Q: What does AM05 give for ordered Sn$_{0.2}$Si$_{0.8}$ (space group C2, monoclinic) (remark: doubtful: it includes the strain energy of another functional's geometry)?
A: The E$_{f}$ is 0.1 eV per atom.

Task: estimate the DFT (LDA) result for ordered Sn$_{0.25}$Si$_{0.125}$Ge$_{0.625}$ (space group Ima2, orthorhombic) (remark: doubtful: it includes the strain energy of another functional's geometry).
Answer: E$_{f}$ 0.1 eV per atom

Task: estimate the MACE-MPA-0+D3(BJ) (machine-learned potential) result for AlInGa4Sb6 (space group Cm, #8).
Answer: E$_{f}$ -0.1 eV per atom

Q: What does DFT (LDA) give for MoSTe (space group P$\bar{3}$m1, trigonal)?
A: The E$_{f}$ is -0.6 eV per atom.

Task: estimate the SevenNet-0 (machine-learned potential) result for ordered Ta$_{0.5}$Nb$_{0.5}$Te$_{4}$ (space group P422, tetragonal).
Answer: E$_{f}$ -0.3 eV per atom

Task: estimate the PET-MAD-S 1.6+D3(BJ) (machine-learned potential) result for InGaP2 (space group P3m1).
Answer: E$_{f}$ -0.4 eV per atom

Q: What does DFT-PBEsol give for Pd$_{2}$GaSb (space group Pmn2$_{1}$, orthorhombic)?
A: The E$_{f}$ is -0.5 eV per atom.

Q: What does DFT (LDA) give for TiW$_{3}$ (space group C2/m, monoclinic) (remark: doubtful: it includes the strain energy of another functional's geometry)?
A: The E$_{f}$ is -0.1 eV per atom.